Simulation summary

crystal & space group & case & theory & remark & result \\
\hline
tetragonal BaNi$_{2}$P$_{4}$ & - & r2SCAN-relaxed structure & r2SCAN+SOC & - & ρ₀λ product along a (constant mean free path approximation) 18.6 ×10⁻¹⁶ Ω m²; (ρ₀λ)_c, constant mean free path 20.3 ×10⁻¹⁶ Ω m²; ρ×λ figure of merit (constant mean free path, from the isotropic average of the conductivity tensor) 19.1 ×10⁻¹⁶ Ω m² \\
HfRuSi & Ima2 & r2SCAN structure, axes c < a < b & r2SCAN+SOC & - & ρ₀λ product along a (constant mean free path approximation) 14.4 ×10⁻¹⁶ Ω m²; resistivity–mean free path product for transport along b, constant-λ approximation 78.0 ×10⁻¹⁶ Ω m²; (ρ₀λ)_c, constant mean free path 61.5 ×10⁻¹⁶ Ω m²; ρ×λ figure of merit (constant mean free path, from the isotropic average of the conductivity tensor) 30.4 ×10⁻¹⁶ Ω m² \\
La$_{4}$CoCd & F-43m, cubic & r2SCAN-relaxed structure & LAK & - & product of bulk resistivity and electron mean free path, ρ₀λ, for constant mean free path 46.0 ×10⁻¹⁶ Ω m² \\
CaCu$_{2}$Si$_{2}$ & I4/mmm, tetragonal & - & r2SCAN+SOC & not checked against measurements & ρ₀λ product along a (constant mean free path approximation) 14.0 ×10⁻¹⁶ Ω m²; (ρ₀λ)_c, constant mean free path 9.87 ×10⁻¹⁶ Ω m²; directionally averaged resistivity–mean free path product, constant-λ approximation 12.3 ×10⁻¹⁶ Ω m² \\
Ca2Cu2Ga & Immm & r2SCAN structure, axes a < b < c & r2SCAN+SOC & - & ρ₀λ product along a (constant mean free path approximation) 10.6 ×10⁻¹⁶ Ω m²; resistivity–mean free path product for transport along b, constant-λ approximation 16.4 ×10⁻¹⁶ Ω m²; (ρ₀λ)_c, constant mean free path 37.5 ×10⁻¹⁶ Ω m²; ρ×λ figure of merit (constant mean free path, from the isotropic average of the conductivity tensor) 16.5 ×10⁻¹⁶ Ω m² \\
YIr$_{2}$Si$_{2}$ & I4/mmm, tetragonal & - & RPBE & not checked against measurements & ρ₀λ product along a (constant mean free path approximation) 21.2 ×10⁻¹⁶ Ω m²; (ρ₀λ)_c, constant mean free path 12.0 ×10⁻¹⁶ Ω m²; directionally averaged resistivity–mean free path product, constant-λ approximation 16.9 ×10⁻¹⁶ Ω m² \\
CaCdPb & P-62m, hexagonal & r2SCAN-relaxed structure & PBEsol & - & ρ₀λ product along a (constant mean free path approximation) 40.9 ×10⁻¹⁶ Ω m²; (ρ₀λ)_c, constant mean free path 45.3 ×10⁻¹⁶ Ω m²; ρ×λ figure of merit (constant mean free path, from the isotropic average of the conductivity tensor) 42.3 ×10⁻¹⁶ Ω m² \\
osbornite (TiN) & - & r2SCAN-relaxed structure & PBEsol & - & product of bulk resistivity and electron mean free path, ρ₀λ, for constant mean free path 6.02 ×10⁻¹⁶ Ω m² \\
B2 IrAl & Pm-3m, cubic & r2SCAN-relaxed structure & HSE06 & - & product of bulk resistivity and electron mean free path, ρ₀λ, for constant mean free path 26.9 ×10⁻¹⁶ Ω m² \\
half-Heusler MgNiBi & - & r2SCAN-relaxed structure & r2SCAN+SOC & - & product of bulk resistivity and electron mean free path, ρ₀λ, for constant mean free path 12.7 ×10⁻¹⁶ Ω m² \\
MoAl$_{4}$ & Cm, monoclinic & structure optimized with r2SCAN, axes chosen so that b > a > c & LAK & - & ρ×λ figure of merit (constant mean free path, from the isotropic average of the conductivity tensor) 35.4 ×10⁻¹⁶ Ω m² \\
TiNiGe & Pnma, orthorhombic & structure optimized with r2SCAN, axes chosen so that c > a > b & PBEsol & - & ρ₀λ product along a (constant mean free path approximation) 160 ×10⁻¹⁶ Ω m²; resistivity–mean free path product for transport along b, constant-λ approximation 80.6 ×10⁻¹⁶ Ω m²; (ρ₀λ)_c, constant mean free path 126 ×10⁻¹⁶ Ω m²; ρ×λ figure of merit (constant mean free path, from the isotropic average of the conductivity tensor) 113 ×10⁻¹⁶ Ω m² \\
PdBe5 & F-43m & r2SCAN structure & r2SCAN+SOC & - & product of bulk resistivity and electron mean free path, ρ₀λ, for constant mean free path 24.7 ×10⁻¹⁶ Ω m² \\
C15 NbBe$_{2}$ & - & r2SCAN-relaxed structure & LAK & - & product of bulk resistivity and electron mean free path, ρ₀λ, for constant mean free path 19.0 ×10⁻¹⁶ Ω m² \\
Lu4C7 & P21/c & r2SCAN structure, axes a < c < b & PBEsol & its Fermi surface is small, so slight doping could change this greatly; it has a gap, or nearly one, in some functional, so may be no metal & ρ×λ figure of merit (constant mean free path, from the isotropic average of the conductivity tensor) 165 ×10⁻¹⁶ Ω m² \\
A15 Mo$_{3}$Pt & - & r2SCAN-relaxed structure & r2SCAN & the lattice has imaginary phonons at 295 K in one or more functionals & product of bulk resistivity and electron mean free path, ρ₀λ, for constant mean free path 9.41 ×10⁻¹⁶ Ω m² \\